{"compound": "hexagonal Ta2NbC3", "space_group": "P-62c, #190", "method": "PET-OMat-S (machine-learned potential)", "lowest optical phonon at the zone centre (negative if imaginary) [cm⁻¹]": 117.2}
{"compound": "Ba2AgSb", "space_group": "Fm-3m", "system": "+3.38% shear strain between [110] and [001]", "method": "r²SCAN", "lowest optical phonon at the zone centre (negative if imaginary) [cm⁻¹]": 49.08}
{"compound": "trigonal ZnHgSeTe", "space_group": "P3m1, #156", "method": "GGA-PBE", "lowest optical phonon at the zone centre (negative if imaginary) [cm⁻¹]": 26.96}
{"compound": "LiF", "space_group": "Fm-3m", "system": "+1% uniaxial strain along [001]", "method": "GGA-PBE", "lowest optical phonon at the zone centre (negative if imaginary) [cm⁻¹]": 249.4, "mean electronic relative permittivity": 2.049, "long-wavelength refractive index (mean over directions)": 1.431, "birefringence (extraordinary less ordinary index)": 0.002, "experimental value": "unstrained LiF (Fm-3m): electronic permittivity = 1.936 (at 589 nm, at sodium D line, not extrapolated to infinite wavelength), refractive index = 1.39 (average index)"}
{"compound": "Pb2TiSnO6", "space_group": "Pmm2", "method": "MACE-MPA-0 (machine-learned potential)", "lowest optical phonon at the zone centre (negative if imaginary) [cm⁻¹]": -40.85}
{"compound": "monoclinic In5Ga3Se5S3", "space_group": "Pm, #6", "method": "SevenNet-0+D3(BJ) (machine-learned potential)", "lowest optical phonon at the zone centre (negative if imaginary) [cm⁻¹]": 16.71}
{"compound": "GeSSe", "space_group": "P3m1", "system": "-2.4% biaxial strain in the (0001) plane, other dimensions held", "method": "PBE+D3(BJ)", "lowest optical phonon at the zone centre (negative if imaginary) [cm⁻¹]": 130.1}
{"compound": "B2 RuSi", "system": "-2% uniaxial deformation along [110]", "method": "PET-MAD-S 1.6 (machine-learned potential)", "lowest optical phonon at the zone centre (negative if imaginary) [cm⁻¹]": 221.2}
{"compound": "cubic LiMgAuSn", "space_group": "F-43m, #216", "method": "r²SCAN", "lowest optical phonon at the zone centre (negative if imaginary) [cm⁻¹]": 102.3}
{"compound": "rock-salt ZnO", "system": "+2% uniaxial deformation along [110]", "method": "r²SCAN", "lowest optical phonon at the zone centre (negative if imaginary) [cm⁻¹]": 197.9}
{"compound": "cubic WO3", "system": "-1% biaxial strain parallel to (110)", "method": "GGA-PBE", "remark": "doubtful", "lowest optical phonon at the zone centre (negative if imaginary) [cm⁻¹]": -279.6}
{"compound": "monoclinic TaOBr3", "space_group": "C2/m, #12", "method": "rVV10", "lowest optical phonon at the zone centre (negative if imaginary) [cm⁻¹]": 30.58}
{"compound": "tetragonal K3Ta2NbO9", "space_group": "P4/mmm, #123", "system": "[100], [001] shear strain component = +4.5%", "method": "SevenNet-l3i5 (machine-learned potential)", "lowest optical phonon at the zone centre (negative if imaginary) [cm⁻¹]": -171.9}
{"compound": "1T-SnSe2", "system": "[1-100], [0001] shear strain component = +1.8%", "method": "rev-vdW-DF2", "lowest optical phonon at the zone centre (negative if imaginary) [cm⁻¹]": 118.5}
{"compound": "trigonal HfZrCN", "space_group": "P3m1, #156", "method": "GGA-PBEsol", "lowest optical phonon at the zone centre (negative if imaginary) [cm⁻¹]": 164.8}
{"compound": "hexagonal Cr3Co3Ir2", "space_group": "P-6m2, #187", "method": "SevenNet-l3i5 (machine-learned potential)", "lowest optical phonon at the zone centre (negative if imaginary) [cm⁻¹]": 57.41}